Computed values

With MACE-MPA-0 (machine-learned potential), we obtain for cubic Co2Mo (#227) (under uniaxial strain of +0.75% in the [001] direction) a volume per atom of 12.1 Å³/atom.
With DFT-PBE, we obtain for trigonal TiSiC2 (#156) (under uniaxial strain of -1.6% in the [1-100] direction) a ΔE vs. the undeformed cell of 2.682 meV atom⁻¹ and a σ_uniaxial (tensile > 0) of -4.466 GPa.
With DFT-PBEsol, we obtain for Fe5Co4Ni (R-3m) (+2.25% biaxial strain in the (0001) plane) an a-axis lattice constant of 4.047 Å, a c-axis lattice parameter of 23.93 Å, a ρ_calc of 8.419 g/cm^3, an average nearest-neighbour interatomic distance of 2.386 Å, a shortest center-to-vertex distance in the Ni coordination polyhedron of 2.407 Å and a maximum first-shell bond length around nickel of 2.475 Å.
With PBE+U, we obtain for rhombohedral MnFe3Na3O8 (#166) a largest local magnetic moment (spin contribution) of 4.280 μB.